Calculations on pseudomorphic Co/Au(110) with PBEsol (remark: the same calculation in r2SCAN+rVV10 missed its lab check on wetting; a layer relaxed to another structure in this method; includes a change of the substrate itself; a form with a torn or sheared substrate is lower) yield a ΔE_bury per atom (first ML beneath one substrate layer) of -0.11 eV.